{"formula": "beryllium copper gallium selenide Be2CuGaSe4", "sg": "#121", "xc": "DFT (PBEsol)", "conduction-band effective mass [m_0]": 0.18}
{"formula": "full-Heusler MnCo2Ge", "case": "lutetium-for-manganese substitution, 1 in 8", "xc": "PBEsol+DMFT", "largest paramagnetic-state d-shell local moment at long times [μB]": 3.482, "largest instantaneous d-electron local moment [μB]": 3.651}
{"formula": "Ga8Se3S5", "sg": "#8", "xc": "r2SCAN+D3(BJ)", "enthalpy of formation [eV per atom]": -0.76}
{"formula": "Hf-Ti-Al compound HfTi2Al2", "sg": "#127", "xc": "HSE06 hybrid DFT", "calculated VBM–CBM gap [eV]": 0.00}
{"formula": "SnSiO4", "sg": "#65", "xc": "DD-r2SCANH", "calculated widest DOS gap near the Fermi level E_F [eV]": 5.619, "calculated ε(lowest unoccupied) − ε(highest occupied) [eV]": 5.619}
{"formula": "Ti-Fe-Rh compound Ti4FeRh", "sg": "#123", "case": "(110) slab, 8.5 Å film", "xc": "r2SCAN meta-GGA", "calculated VBM–CBM gap [eV]": 0.00}
{"formula": "manganese aluminum tin carbide Mn4AlSnC2", "sg": "#187", "case": "(11-20) slab, 7.3 Å film", "xc": "HSE06 hybrid DFT", "remark": "not the ground state", "net spin moment [μB/atom]": 1.44}
{"formula": "In2Al4As3Sb3", "sg": "#156", "case": "tellurium-for-antimony substitution (site 3 of 3), 1 in 12", "xc": "DFT-LDA", "remark": "doubtful: it includes the strain energy of another functional's geometry", "ΔE_sub [eV]": -0.03}
{"formula": "strontium calcium molybdenum oxide SrCaMo2O8", "sg": "#119", "case": "tungsten-for-molybdenum substitution (site 1 of 2), 1 in 8", "xc": "DFT (PBEsol)", "remark": "doubtful: two programs disagree under PBEsol", "ΔE_sub [eV]": -0.58}
{"formula": "CoGa3", "sg": "P42/mnm", "case": "(100) surface, 9.3 Å film", "xc": "MS2", "work function φ [eV]": 4.44}
{"formula": "In3O4", "sg": "I41/amd", "case": "Sn substituting for In (4-fold site), 1 in 12", "xc": "r2SCAN meta-GGA", "near-Fermi-level density of states (DOS, window half-width ≈ 0.4 eV) [states/eV per atom]": 0.121}
{"formula": "Ba-Rh-Cu compound BaRhCu2", "sg": "#160", "case": "(11-20) slab, 6.4 Å film", "xc": "HSEsol+SOC", "work function φ [eV]": 3.03}
{"formula": "Ba-In-Bi compound BaIn3Bi", "case": "(100) thin film, about 7 Å thick, with Al for the outermost In", "xc": "PBEsol+D3(BJ)", "calculated VBM–CBM gap [eV]": 0.00}
{"formula": "titanium vanadium palladium silicide Ti3VPdSi3", "sg": "#6", "case": "neutral palladium monovacancy, 32-atom cell, from the pure elements", "xc": "r2SCAN+SOC", "E_f [eV]": 1.74}
{"formula": "Cs2GeBr6", "sg": "#225", "xc": "HSE06 hybrid DFT", "calculated minimum direct energy gap [eV]": 2.166}
{"formula": "uranium monoarsenide", "sg": "#221", "case": "silicon-for-arsenic substitution, 1 in 16", "xc": "DFT (PBEsol)", "ΔE_sub [eV]": 1.19}